DFT results

We ran r2SCAN+rVV10 on trigonal Cs6Po2O [P-3m1] and found that its electron band mass is 0.33 m_0. We ran r2SCAN+rVV10 on C4H8CdO6 [P21/c] and found that its electron band mass is 0.91 m_0. We ran r2SCAN+rVV10 on triclinic C21H15NS2 [P-1] and found that its electron band mass is 6.00 m_0. When vacancy-ordered double perovskite K2PdCl6 is calculated with DFT (r2SCAN), the electron band mass is 0.72 m_0.